DFT results

* Fe4AsP3Te4 (P1): r2SCAN (remark: doubtful) average electron effective mass 1.17 m_0
* Cs2KInBr4 (P2/m): PET-OMAD-S (machine-learned potential) ΔEf -1.6 eV/atom
* MgHg4S4Se (R3m): BEEF-vdW frequency of the lowest Γ-point optical mode (negative values denote imaginary frequencies) 14.35 cm⁻¹
* RuCo2Al3 (P4/mmm): r2SCAN (remark: without LO-TO splitting) maximum zone-center phonon frequency (no LO-TO splitting) 423 cm⁻¹
* Ba3Pb2SnS6 (C2): r2SCAN frequency of the lowest Γ-point optical mode (negative values denote imaginary frequencies) -39.24 cm⁻¹, ε∞ (isotropic average) 6.799, n_avg (long-wavelength limit, mean over directions) 2.607
* Ba4HfSnO8 (Cmmm): DD-r²SCANH calculated E_gap 5.8 eV
* MoNb2Ru3 (P4/mmm): PBEsol cell volume per atom 15 Å3/atom
* ZB gallium arsenide, +1% biaxial strain in the (110) plane: GFN1-xTB (tight binding) E_strained − E_unstrained 1.666 meV atom⁻¹, mean in-plane normal stress in the tension-positive convention 1.093 GPa
* V3S2Se3Te (Cm): r²SCAN+D3(BJ) cell volume per atom 20 Å3/atom
* CrAu5 (P4/mmm): r²SCAN+rVV10 (remark: not the ground state; doubtful: it includes the strain energy of another functional's geometry) ΔEf 0.0 eV/atom
* MgHfZrIn (P2/m): PET-OMAD-S (machine-learned potential) frequency of the highest optical mode at Γ in the computed cell 265.0 cm⁻¹, energy relative to the composition-weighted average of MgZr2In and MgHf2In in their P4/mmm forms -3.254 meV atom⁻¹
* BaAuP (P63/mmc): HSE06 ΔEf -1.0 eV/atom
* LiBrF4 (I-4): PET-MAD-S 1.6 (machine-learned potential) (remark: doubtful: it relaxed to a cell whose proportions differ from the given one's by over 8%) GH 7.67 GPa, Young's modulus (Voigt–Reuss–Hill average) 20.33 GPa, C11 45.90 GPa, C12 3.31 GPa, C13 13.21 GPa, C33 25.88 GPa
* NiAgC4N4 (Cmcm): r²SCAN+rVV10 ΔEf 0.5 eV/atom
* Cd4ZnS4Se (R3m), +3.6% biaxial strain in the (0001) plane: HSE06 calculated minimum vertical band gap 1.887 eV
* GeTiO4 (Cc), -2% biaxial strain in the (100) plane: G0W0+BSE (remark: doubtful: the step to a band edge, which was taken from another method's bands, may not hold here) lowest dipole-allowed exciton energy 5.288 eV